| Crystal | System | Method | ¹⁷O A-tensor eigenvalue of smallest magnitude [MHz] | Intermediate-magnitude principal value of the ¹⁷O hyperfine tensor [MHz] | ¹⁷O principal hyperfine coupling constant (largest in magnitude) [MHz] | Core correction A_1c to the ¹⁷O Fermi-contact hyperfine coupling [MHz] |
|---|---|---|---|---|---|---|
| monoclinic HfO₂ | O vacancy neighboring a Ca substitutional on Hf (V_O–Ca_Hf), charge -1, spin 1/2, on the O site with 3 Hf at a mean 2.08 Å, about C1 symmetry, nucleus: O with 3 Hf at 2.06 to 2.11 Å, 2.11 Å from the atom with the most spin | HSE06 | -2.77 | -3.30 | -13.2 | 1.43 |